Computed values

| Formula | Space group | Case | Method | Result |
|---|---|---|---|---|
| cubic Fe2MnTi3C | #227 | double counting: fixed, bands: pbesol, kelvin: 600 | PBEsol+DMFT at 600 K with a fixed double counting, paramagnetic | band gap of the paramagnetic state from DMFT 0.0 eV; effective mass enhancement from dynamical mean-field theory 1.78; γ_DMFT per f.u. 50.8 mJ/(mol K²); largest screened local moment along one axis from paramagnetic DMFT 1.06 μ_B; maximum DMFT instantaneous local moment √⟨m_z²⟩ 2.30 μ_B |
| tetragonal TiMnN | #129 | double counting: fixed, bands: r2scan, kelvin: 600 | r2SCAN+DMFT at 600 K with a fixed double counting, paramagnetic | band gap of the paramagnetic state from DMFT 0.0 eV; largest screened local moment along one axis from paramagnetic DMFT 0.86 μ_B; maximum DMFT instantaneous local moment √⟨m_z²⟩ 2.27 μ_B |
| tetragonal CuPd3Ni4 | #123 | u: 3.0, double counting: fixed, bands: pbesol, kelvin: 600 | PBEsol+DMFT at 600 K with U = 3 eV and a fixed double counting, paramagnetic | band gap of the paramagnetic state from DMFT 0.0 eV; effective mass enhancement from dynamical mean-field theory 1.34; γ_DMFT per f.u. 69.0 mJ/(mol K²); largest screened local moment along one axis from paramagnetic DMFT 0.36 μ_B; maximum DMFT instantaneous local moment √⟨m_z²⟩ 1.09 μ_B |
| VCoRuSi | F-43m | double counting: fixed, bands: pbesol, kelvin: 600 | PBEsol+DMFT at 600 K with a fixed double counting, paramagnetic | band gap of the paramagnetic state from DMFT 0.0 eV; largest screened local moment along one axis from paramagnetic DMFT 1.05 μ_B; maximum DMFT instantaneous local moment √⟨m_z²⟩ 1.83 μ_B |
| tetragonal Pt4Ni5Co10Ge | #123 | double counting: fixed, bands: r2scan, kelvin: 600 | r2SCAN+DMFT at 600 K with a fixed double counting, paramagnetic | band gap of the paramagnetic state from DMFT 0.0 eV; largest screened local moment along one axis from paramagnetic DMFT 0.82 μ_B; maximum DMFT instantaneous local moment √⟨m_z²⟩ 1.62 μ_B |
| tetragonal Al2Mn4MoTa | #123 | double counting: fixed, bands: pbesol, kelvin: 600 | PBEsol+DMFT at 600 K with a fixed double counting, paramagnetic | band gap of the paramagnetic state from DMFT 0.0 eV; effective mass enhancement from dynamical mean-field theory 2.34; γ_DMFT per f.u. 69.0 mJ/(mol K²); largest screened local moment along one axis from paramagnetic DMFT 1.18 μ_B; maximum DMFT instantaneous local moment √⟨m_z²⟩ 2.31 μ_B |
| monoclinic NiFeY6 | #11 | double counting: fixed, bands: r2scan, kelvin: 600 | r2SCAN+DMFT at 600 K with a fixed double counting, paramagnetic | band gap of the paramagnetic state from DMFT 0.0 eV; effective mass enhancement from dynamical mean-field theory 1.09; γ_DMFT per f.u. 20.7 mJ/(mol K²); largest screened local moment along one axis from paramagnetic DMFT 0.35 μ_B; maximum DMFT instantaneous local moment √⟨m_z²⟩ 1.83 μ_B |
| hexagonal AlMn2C | #194 | double counting: fixed, bands: r2scan, kelvin: 600 | r2SCAN+DMFT at 600 K with a fixed double counting, paramagnetic | band gap of the paramagnetic state from DMFT 0.0 eV; DMFT local moment m_loc on long timescales 1.23 μ_B; DMFT instantaneous local magnetic moment 2.24 μ_B |
| orthorhombic CrTi3C4 | #65 | double counting: fixed, bands: pbesol, kelvin: 600 | PBEsol+DMFT at 600 K with a fixed double counting, paramagnetic | band gap of the paramagnetic state from DMFT 0.0 eV; effective mass enhancement from dynamical mean-field theory 1.76; γ_DMFT per f.u. 19.2 mJ/(mol K²); largest screened local moment along one axis from paramagnetic DMFT 0.95 μ_B; maximum DMFT instantaneous local moment √⟨m_z²⟩ 2.09 μ_B |
| Ti4FeCoRh4Sn4 | P-42m | j: 0.65, double counting: fixed, bands: r2scan, kelvin: 600 | r2SCAN+DMFT at 600 K with J = 0.65 eV and a fixed double counting, paramagnetic | band gap of the paramagnetic state from DMFT 0.0 eV; largest screened local moment along one axis from paramagnetic DMFT 0.75 μ_B; maximum DMFT instantaneous local moment √⟨m_z²⟩ 1.63 μ_B |
| monoclinic Ti3Cu4S6 | #11 | double counting: fixed, bands: r2scan, kelvin: 600 | r2SCAN+DMFT at 600 K with a fixed double counting, paramagnetic | band gap of the paramagnetic state from DMFT 0.0 eV; largest screened local moment along one axis from paramagnetic DMFT 0.72 μ_B; maximum DMFT instantaneous local moment √⟨m_z²⟩ 1.65 μ_B |
| tetragonal Pd8CoZrSc2 | #123 | double counting: fixed, bands: r2scan, kelvin: 600 | r2SCAN+DMFT at 600 K with a fixed double counting, paramagnetic | band gap of the paramagnetic state from DMFT 0.0 eV; largest screened local moment along one axis from paramagnetic DMFT 0.80 μ_B |